| formula | system | method | remark | TS Al···O distance (bond cleavage) [Å] | magnitude of the TS imaginary frequency with the slab atoms held fixed [cm⁻¹] | net QTAIM charge on the adsorbate in the transition state [e] | ΔZPE‡ (forward) [eV] |
|---|---|---|---|---|---|---|---|
| Al(acac)(CH3)2* → Al(CH3)2* + acac* on the Al-terminated Ni2Al3(10-11) surface | acac: acetylacetonate | rev-vdW-DF2 | DFT didn't follow the whole path | 2.82 | 27 | -1.99 | -0.06 |
| elementary step Al(CH3O)I* → AlI* + CH3O* on the Al-terminated D0₂₃-ZrAl3(110) slab | - | rev-vdW-DF2 | - | 2.04 | 49 | -0.96 | -0.02 |
| ligand-loss step Al(dmap)I2* → AlI2* + dmap* on the Al-terminated (100) facet of NiAl | dmap: 1-dimethylamino-2-propoxide | rev-vdW-DF2 | close to its periodic image, so may depend on the cell's size | 3.14 | 84 | -1.77 | -0.04 |